Computed values

hexagonal Al3NiMg2 [P6_3/mmc] | PBEsol | energy of formation -0.2 eV per atom
vacancy-ordered double perovskite cesium zirconium bromide | LDA (remark: doubtful: it includes the strain energy of another functional's geometry) | energy of formation -2.0 eV per atom [observed: formation enthalpy = -1665 kJ/mol (298 K)]
monoclinic AsSO3F [P2_1/m] | PBEsol | energy of formation -1.3 eV per atom
tetragonal MgBaCs2I2Br4 [I4/mmm] | PBEsol | energy of formation -1.8 eV per atom